According to r2SCAN meta-GGA, orthorhombic ordered In$_{0.75}$Ga$_{0.25}$As (Amm2, no. 38) has a mixing enthalpy with respect to P42/mnm InAs and P42/mnm GaAs of 18.15 meV/atom.